bare Cu(111), H2O adsorbed on a full inhibitor layer of diethyl sulfide (bound by Et2S → C4H9S* + ½ H2; 2.7 per nm²), 1.48 nm² cell, gas at 10 Pa
functional: transition-state theory on rev-vdW-DF2//r2SCAN+rVV10
remark: r2SCAN+rVV10 missed its lab check on layers' densities and losses
log10 of the equilibrium fractional coverage by the intact molecule at 250 °C, ignoring reactions: -7.9

pristine (100) surface of TiN, H2 adsorbed on a full inhibitor layer of hexafluoroacetylacetone (enol) (bound by Hhfac → C5HO2F6* + ½ H2; 2.8 per nm²), 1.78 nm² slab cell, gas phase at 10 Pa
functional: transition-state theory on rev-vdW-DF2//r2SCAN+rVV10
remark: r2SCAN+rVV10 missed its lab check on layers' densities and losses
log10 of the equilibrium fractional coverage by the intact molecule at 250 °C, ignoring reactions: -8.8

amorphous HfO2 surface with an OH density of 6.7 nm⁻², H2O adsorbed on a full inhibitor layer of HCOOH (bound by HCOOH + OH* → CHO2* + H2O; 6.7 per nm²), 1.19 nm² slab cell, gas phase at 10 Pa
functional: transition-state theory on optB88-vdW//r2SCAN+rVV10
remark: r2SCAN+rVV10 missed its lab check on layers' densities and losses; one patch of a glass that a learned potential made
log10 of the equilibrium fractional coverage by the intact molecule at 250 °C, ignoring reactions: -6.3

amorphous SiO2 with 4.1 OH per nm², bis(ethylcyclopentadienyl)ruthenium adsorbed on a full inhibitor layer of (dimethylamino)dimethyl(3,3,3-trifluoropropyl)silane (bound by SiMe2(C2H4CF3)(NMe2) + H* → SiC5H10F3* + C2H7N; 2.1 per nm²), 1.45 nm² cell, gas at 10 Pa
functional: transition-state theory on r2SCAN+rVV10
remark: not checked against measurements; one patch of a glass that a learned potential made; the slab has a lower form; with estimated vibrations
log10 of the equilibrium fractional coverage by the intact molecule at 250 °C, ignoring reactions: -7.4

clean (110) facet of W, SiH3(NSi2H6) adsorbed on a full inhibitor layer of aniline (bound by aniline → C6H6N* + ½ H2; 2.7 per nm²), less one molecule per cell,, 1.48 nm² slab cell, gas phase at 10 Pa
functional: transition-state theory on optB88-vdW//r2SCAN+rVV10
remark: not checked against measurements; with estimated vibrations
log10 of the equilibrium fractional coverage by the intact molecule at 250 °C, ignoring reactions: 0.0

clean (0001) facet of Ru, dimethylbis(methylcyclopentadienyl)hafnium adsorbed on a full inhibitor layer of (dimethylamino)trimethylsilane (bound by SiMe3(NMe2) → SiC5H14N* + ½ H2; 1.9 per nm²), 1.57 nm² slab cell, gas phase at 10 Pa
functional: transition-state theory on rev-vdW-DF2//r2SCAN+rVV10
remark: not checked against measurements; with estimated vibrations
log10 of the equilibrium fractional coverage by the intact molecule at 250 °C, ignoring reactions: -9.1

β-Si3N4(0001) with 6.0 OH and 6.0 NH per nm², carrying the product of O-H* + Ru(EtCp)(dmpd) → O-Ru(EtCp)* + Hdmpd, H2 adsorbed, 1.50 nm² slab cell, gas phase at 10 Pa
functional: transition-state theory on rev-vdW-DF2//r2SCAN+rVV10
remark: not checked against measurements; includes a rearrangement of the surface; the reference surface relaxed to a lower form; the slab has a lower form
log10 of the equilibrium fractional coverage by the intact molecule at 250 °C, ignoring reactions: -5.8